First-principles data

Compound  Symmetry  Case  Functional  Strain energy [meV atom⁻¹]  Longitudinal stress in uniaxial tension (+) or compression (−) [GPa]
Ta3N5  Cmcm  -1.5% uniaxial strain along [100]  PBEsol  2.435  -3.965